Computed values

Formula, Space group, System, Method, Result
BaSrF4, Pmn21, +3.6% shear strain between [010] and [100], GGA-PBE, strain energy E_s 1.773 meV/atom; shear stress τ 0.921 GPa
CdMgTe4Zn2, Pm, -2.25% (001) biaxial strain, PET-OMAD-S+D3(BJ) (machine-learned potential), strain energy E_s 6.945 meV/atom; mean in-plane stress (negative in compression) -1.635 GPa